[a collision-limit estimate on CCSD(T)//PBE0-D3(BJ)] gas-phase reaction V(vinyl)Cl3 → VCl3 + vinyl (remark: not checked against measurements; the program warned about an electronic state): log10 of an upper bound on the high-pressure rate constant in s⁻¹ at 200 °C = -5.2, log10 of an upper bound on the high-pressure rate constant in s⁻¹ at 300 °C = -1.1, log10 of an upper bound on the high-pressure rate constant in s⁻¹ at 400 °C = 1.8
[a collision-limit estimate on PBE0-D3(BJ)] the gas-phase reaction MoCl5(PH3) → MoCl5 + PH3 (remark: not checked against measurements): log10 of an upper bound on the high-pressure rate constant in s⁻¹ at 200 °C = 10.1, log10 of an upper bound on the high-pressure rate constant in s⁻¹ at 300 °C = 11.4, log10 of an upper bound on the high-pressure rate constant in s⁻¹ at 400 °C = 12.3
[a collision-limit estimate on ωB97M-V//PBE0-D3(BJ)] gas-phase reaction [Ti(CF3)4]2 → 2 Ti(CF3)4 (remark: not checked against measurements; the functionals disagree widely; a species has a lower, rearranged form): log10 of an upper bound on the high-pressure rate constant in s⁻¹ at 200 °C = 0.3, log10 of an upper bound on the high-pressure rate constant in s⁻¹ at 300 °C = 4.0, log10 of an upper bound on the high-pressure rate constant in s⁻¹ at 400 °C = 6.5
[a collision-limit estimate on ωB97M-V//PBE0-D3(BJ)] the gas-phase reaction NiCl2(NCMe) → NiCl2 + MeCN, NCMe: acetonitrile (remark: not checked against measurements): log10 of an upper bound on the high-pressure rate constant in s⁻¹ at 200 °C = 6.3, log10 of an upper bound on the high-pressure rate constant in s⁻¹ at 300 °C = 8.0, log10 of an upper bound on the high-pressure rate constant in s⁻¹ at 400 °C = 9.2